Computed values

Ge2Pt2Y (P4/nmm, No. 129), at a pressure of 3 GPa; r2SCAN-L; density of states within about 0.2 eV of the Fermi level 0.534 states/eV per atom
Cs2TcF6 (P-3m1); revTPSS (remark: doubtful: the average over energy may be far from the value at the Fermi level itself, and can even change the other way); density of states within about 0.2 eV of the Fermi level 1.822 states/eV per atom
TaPt2S2Se4 (P3m1); r2SCAN+D3(BJ); density of states within about 0.2 eV of the Fermi level 0.259 states/eV per atom
NiAg8 (I4/mmm), +2.25% shear strain between [001] and [100]; WC (remark: doubtful: the k-mesh, or the interpolation on it, may be too coarse); density of states within about 0.2 eV of the Fermi level 0.344 states/eV per atom
Br3ClI2Rb2W (Fmm2, No. 42), +1% axial strain in the [100] direction; r2SCAN meta-GGA; density of states within about 0.2 eV of the Fermi level 1.171 states/eV per atom
Li2O3Rh (Immm, No. 71), using the Li2TaO3 cell parameters; OFR2; density of states within about 0.2 eV of the Fermi level 0.658 states/eV per atom
Ag2Li2MoO4 (C2/m, No. 12), using the Na2Li2MoO4 cell parameters; DFT (PBEsol); density of states within about 0.2 eV of the Fermi level 0.227 states/eV per atom; spin polarisation near the Fermi level 65.19 %
Na2TiN2 (P-3m1); WC; density of states within about 0.2 eV of the Fermi level 0.248 states/eV per atom
Te2Zr (P63mc, No. 186); HSE06+D3(BJ); density of states within about 0.2 eV of the Fermi level 0.167 states/eV per atom
GePdSe4 (P2/m, No. 10), +1% (100) biaxial strain; r2SCAN+rVV10; density of states within about 0.2 eV of the Fermi level 0.155 states/eV per atom
Ir7Pb (Fm-3m, No. 225); r2SCAN+rVV10 (remark: doubtful); density of states within about 0.2 eV of the Fermi level 0.728 states/eV per atom
TiAl2 (P6422); HSE06 hybrid DFT; density of states within about 0.2 eV of the Fermi level 0.724 states/eV per atom